Calculated properties

KLaAu<sub>2</sub>Sb<sub>2</sub> [P-3m1] was studied in r²SCAN, where its ρ<sub>calc</sub> equals 7.66 g cm⁻³, its energy relative to competing phases equals -27 meV per atom, its crystal binding energy relative to isolated atoms equals 3.66 eV atom⁻¹ and its DOS(E<sub>F</sub>) equals 0.16 per eV per atom.
Within r²SCAN, HfFe4P2 [P42/mnm] is found to have a ρ<sub>calc</sub> of 8.70 g cm⁻³, an energy relative to competing phases of 7 meV per atom, a crystal binding energy relative to isolated atoms of 5.11 eV atom⁻¹ and a DOS(E<sub>F</sub>) of 0.56 per eV per atom.
Within r²SCAN, Mo2O5 [I-4] is found to have a ρ<sub>calc</sub> of 4.94 g cm⁻³, an energy relative to competing phases of 35 meV per atom, a crystal binding energy relative to isolated atoms of 5.72 eV atom⁻¹ and a DOS(E<sub>F</sub>) of 0.24 per eV per atom.
Within r²SCAN, YAuTe2 [P-421m] is found to have a ρ<sub>calc</sub> of 7.77 g cm⁻³, an energy relative to competing phases of 62 meV per atom and a crystal binding energy relative to isolated atoms of 4.04 eV atom⁻¹.